Simulation summary

According to constrained RPA (on r2SCAN's bands without spin), FeO (C2/c) (bands: r2scan) has a repulsion U in the frontier d bands by constrained RPA of 5.5 eV, a Hund's coupling J in the frontier d bands by constrained RPA of 0.58 eV and a ratio U/W of the frontier d bands by constrained RPA of 1.05.